{"compound": "BaCaIr₂N₂", "space_group": "No. 115", "system": "neutral Irᵢ, 24-atom supercell, elemental reference states", "method": "hybrid DFT (HSE06)", "remark": "doubtful: it includes the strain energy of another functional's geometry", "formation energy E_f [eV]": 3.45}
{"compound": "SrMg₂PtSi", "space_group": "No. 107", "system": "Ag_Pt, on 1 of 5 sublattice sites", "method": "DFT (PBEsol)", "ΔE_sub [eV]": 1.34}
{"compound": "TiCoAl₂", "space_group": "No. 166", "method": "DFT (PBEsol)", "net magnetic moment μ [μB per atom]": 0.18}
{"compound": "LaNi2BiSb", "space_group": "P4/nmm", "system": "(100) surface, 6.8 Å film", "method": "DFT (PBEsol)", "near-Fermi-level density of states (DOS, window half-width ≈ 0.2 eV) [states/eV per atom]": 0.768}
{"compound": "ScInGa₂O₆", "space_group": "No. 44", "method": "r²SCAN+D3(BJ)", "remark": "doubtful: it includes the strain energy of another functional's geometry", "ΔH_mix relative to InGaO₃ (P63/mmc) and ScGaO₃ (P63/mmc) [meV per atom]": 15.66}
{"compound": "Co2ZnSi", "space_group": "P4/mmm", "system": "(110) surface, 3.8 Å film", "method": "r²SCAN+rVV10", "near-Fermi-level density of states (DOS, window half-width ≈ 0.2 eV) [states/eV per atom]": 1.175}
{"compound": "BaMn₂Ge₂", "space_group": "No. 139", "system": "(101) surface plane, 7.7 Å thick film", "method": "DFT (PBEsol)", "surface energy [J/m2]": 1.02}
{"compound": "MgNi₂AsO₆", "space_group": "No. 146", "system": "Ag_Ni (site 2 of 2), on 1 of 8 sublattice sites", "method": "DFT (r2SCAN)", "cell length a [Å]": 4.982, "lattice parameter c [Å]": 13.55, "average nearest-neighbor distance at the 6-coordinate dopant site [Å]": 2.134, "relative variation of the volume per atom [%]": 2.386}
{"compound": "MgScPt", "space_group": "No. 62", "system": "neutral Sc_Mg, 24-atom simulation cell", "method": "hybrid DFT (HSE06)", "near-Fermi-level density of states (DOS, window half-width ≈ 0.4 eV) [states/eV per atom]": 0.526}
{"compound": "antiperovskite Cr₃PtN", "system": "B_N, on 1 of 8 sublattice sites", "method": "DFT (PBEsol)", "remark": "doubtful", "relative variation of the volume per atom [%]": 0.781}
{"compound": "MnTeMoO₆", "system": "nanosheet", "method": "DFT (PBEsol)", "largest on-site spin moment [μ_B]": 4.193}
{"compound": "Y₃CuZn₂", "space_group": "No. 123", "method": "HSE12", "near-Fermi-level density of states (DOS, window half-width ≈ 0.2 eV) [states/eV per atom]": 0.552}
{"compound": "Pt₅InBi", "space_group": "No. 123", "system": "Sb_Bi, on 1 of 4 sublattice sites", "method": "MS-B86bl", "near-Fermi-level density of states (DOS, window half-width ≈ 0.4 eV) [states/eV per atom]": 0.355}
{"compound": "Mg₁₄NbBi", "space_group": "No. 187", "system": "neutral V_Mg (next to 1 Bi, 10 Mg and 1 Nb), 48-atom supercell, elemental reference states", "method": "DFT (PBEsol)", "formation energy E_f [eV]": 0.94}
{"compound": "stannite Cu₂ZnSiTe₄", "system": "I_Te, on 1 of 16 sublattice sites", "experiment": "undoped Cu2ZnSiTe4 (stannite, I-42m): band gap 1.47 eV (300 K, direct)", "method": "hybrid DFT (HSE06)", "calculated largest eigenvalue gap in the neighborhood of the Fermi level [eV]": 0.467, "calculated energy gap between occupied and unoccupied states [eV]": 0.000}
{"compound": "ScMnO3", "space_group": "P21/c", "system": "S substituting for O (site 1 of 3), 1 in 24", "method": "r²SCAN0", "remark": "not the ground state", "calculated largest eigenvalue gap in the neighborhood of the Fermi level [eV]": 3.276, "calculated energy gap between occupied and unoccupied states [eV]": 3.276, "cell spin magnetic moment [μ_B]": 32, "largest on-site spin moment [μ_B]": 3.844}
{"compound": "Zr₃NbN₄", "space_group": "No. 166", "method": "r²SCAN+rVV10", "volume [Å3/atom]": 11.6}
{"compound": "Ru₉Ir₇", "space_group": "No. 156", "system": "Ag_Ru (site 1 of 9), doped with 11.1% silver", "method": "DFT (PBEsol)", "near-Fermi-level density of states (DOS, window half-width ≈ 0.4 eV) [states/eV per atom]": 0.925}
{"compound": "In₃AsSSe₂", "space_group": "No. 31", "method": "DFT (PBEsol)", "Voigt–Reuss–Hill shear modulus [GPa]": 12.54, "Young's modulus (Voigt–Reuss–Hill average) [GPa]": 32.17, "Voigt-Reuss-Hill Poisson ratio ν_VRH": 0.283, "polycrystalline P-wave velocity [km s⁻¹]": 2.850, "S-wave velocity of the polycrystalline material [km s⁻¹]": 1.567, "Debye temperature from elastic constants [K]": 170.6}
{"compound": "Nb3W6TaMo2", "space_group": "Immm", "method": "SCAN+rVV10", "volume [Å3/atom]": 16.2}
{"compound": "Ti3PtC2", "space_group": "P63/mmc", "system": "neutral Pt vacancy, 48-atom cell", "method": "hybrid DFT (HSE06)", "near-Fermi-level density of states (DOS, window half-width ≈ 0.4 eV) [states/eV per atom]": 0.426}
{"compound": "Mn₃Ga₂Al₂", "system": "(100) slab, ≈8-Å-thick layer with the outermost Al substituted by Sn, indices in the ordered crystal's lattice basis", "method": "DFT-LDA", "electron work function [eV]": 4.73}
{"compound": "GaBi2", "space_group": "I4/mmm", "system": "(100) surface, 9.3 Å film", "method": "HSE12s", "near-Fermi-level density of states (DOS, window half-width ≈ 0.2 eV) [states/eV per atom]": 0.410}
{"compound": "Mg₅GaSn", "space_group": "No. 123", "system": "neutral V_Mg (14-fold site), 28-atom supercell, elemental reference states", "method": "DFT (PBEsol)", "formation energy E_f [eV]": 0.12}